DFT results

r2SCAN meta-GGA predicts that Al1 La1 O6 U1 in P3̄1c has a minimum Al–O interatomic distance of 1.93 angstrom, a minimum U–O interatomic distance of 2.08 angstrom and a minimum La–O interatomic distance of 2.46 angstrom.

r2SCAN meta-GGA gives Al3 Sb1 Zr12 in Pmmm a nearest-neighbour Zr–Zr distance of 2.72 angstrom, a minimum Zr–Al interatomic distance of 3.08 angstrom and a minimum Zr–Sb interatomic distance of 3.12 angstrom.

r2SCAN meta-GGA predicts that Al9 Ca1 Rh2 in I4₁/amd has a minimum Rh–Al interatomic distance of 2.58 angstrom and a minimum Ca–Al interatomic distance of 3.30 angstrom.

r2SCAN meta-GGA predicts that Fe1 Ge1 Sc2 Si1 in C2/m has a minimum Fe–Si interatomic distance of 2.29 angstrom, a minimum Fe–Ge interatomic distance of 2.48 angstrom, a minimum Sc–Si interatomic distance of 2.75 angstrom and a minimum Sc–Ge interatomic distance of 2.76 angstrom.

r2SCAN meta-GGA predicts that Al1 O6 Rh2 in P4₂/mnm has a minimum Al–O interatomic distance of 1.89 angstrom and a minimum Rh–O interatomic distance of 1.93 angstrom.

r2SCAN meta-GGA gives As4 Pd4 Sr3 in Immm a minimum Pd–As interatomic distance of 2.47 angstrom, a minimum Sr–As interatomic distance of 3.27 angstrom and a minimum Sr–Pd interatomic distance of 3.28 angstrom.

r2SCAN meta-GGA gives BaPtN in P42/mmc a minimum Pt–N interatomic distance of 1.93 angstrom and a minimum Ba–N interatomic distance of 2.86 angstrom.

r2SCAN+U predicts that Bi2 Co1 O6 Ti1 in Pm has a minimum Ti–O interatomic distance of 1.76 angstrom, a minimum Co–O interatomic distance of 1.93 angstrom and a minimum Bi–O interatomic distance of 2.14 angstrom.

r2SCAN meta-GGA gives Ca1 Cs3 F7 in Cm a nearest-neighbour F–F distance of 1.95 angstrom, a minimum Ca–F interatomic distance of 2.20 angstrom and a minimum Cs–F interatomic distance of 2.86 angstrom.

r2SCAN+rVV10 predicts that Bi5 La3 Mn1 in P6₃/mcm has a minimum Mn–Bi interatomic distance of 2.96 angstrom, a nearest-neighbour Bi–Bi distance of 3.25 angstrom and a minimum La–Bi interatomic distance of 3.25 angstrom.

r2SCAN meta-GGA gives Cu4 La1 Mg8 in I4/mmm a nearest-neighbour Cu–Cu distance of 2.66 angstrom, a minimum Mg–Cu interatomic distance of 2.77 angstrom and a minimum La–Mg interatomic distance of 3.32 angstrom.

r2SCAN meta-GGA predicts that Cr2RhTe4 in Fdd2 has a minimum Rh–Te interatomic distance of 2.63 angstrom and a minimum Cr–Te interatomic distance of 2.68 angstrom.